Computed values

According to r2SCAN+rVV10 with PBEsol's Born charges and ε∞, Ruddlesden-Popper-type Sr5Ti4O13 with barium substituting for 2 of the strontium atoms in 2 formula units (lowest arrangement found, stress-free, space group Cm, the ideal Ruddlesden-Popper cell's axes a ≤ b, single domain at 0 K and fixed strain) (remark: this method missed its lab check; functionals disagree on whether it's polar; seems to include a switch that may be irreversible; the cell is polar, so this may be a frozen ferroelectric's response) has a secant permittivity along b between ±1 MV/cm of 191, an electric-field-induced polarisation at 1 MV/cm along the stiffer of +b and −b of 11.67 μC/cm², an energy-storage density W at E = 1 MV/cm (E ∥ b, stiffer polarity) of 4.35 J/cm³, an induced polarisation along the b axis at 1 MV/cm (softer polarity) of 21.95 μC/cm² and a stored energy density at 1 MV/cm along the b axis for the softer field polarity of 4.37 J/cm³. At the DFT-LDA level, perovskite SrZrO3 with 1 Mg for Sr in 8 formula units (stress-free, space group Pm, pseudocubic axes a ≤ b ≤ c, single domain at 0 K and fixed strain) (remark: not checked against measurements) shows a secant permittivity along b between ±1 MV/cm of 30.5, an induced polarisation along the b axis at 1 MV/cm of 2.61 μC/cm² and an energy storage density at 1 MV/cm along b of 1.31 J/cm³.